a learned potential, quasi-harmonic to first order, on a structure that the potential relaxed and DFT didn't run on Pr2MgAu5Zn2 (R-3m) finished: average linear thermal expansion coefficient at room temperature (machine-learning potential) = 16.0 ppm/K, mean α_L (ML potential, 300–1000 K) = 16.2 ppm/K, average Grüneisen parameter at room temperature from a machine-learning potential = 2.33, α_V K_T (300 K, ML potential) = 4.66 MPa/K, linear thermal expansion coefficient along the a axis at room temperature from a machine-learning potential = 16.4 ppm/K, linear thermal expansivity parallel to b at room temperature (machine-learned force field) = 16.4 ppm/K
a learned potential, quasi-harmonic to first order, on a structure that the potential relaxed and DFT didn't run on Y-Zn-Ga compound Y3Zn6Ga5 (Immm) finished: average linear thermal expansion coefficient at room temperature (machine-learning potential) = 16.3 ppm/K, mean α_L (ML potential, 300–1000 K) = 16.7 ppm/K, average Grüneisen parameter at room temperature from a machine-learning potential = 1.75, α_V K_T (300 K, ML potential) = 3.87 MPa/K, linear thermal expansion coefficient along the a axis at room temperature from a machine-learning potential = 14.9 ppm/K, linear thermal expansivity parallel to b at room temperature (machine-learned force field) = 17.6 ppm/K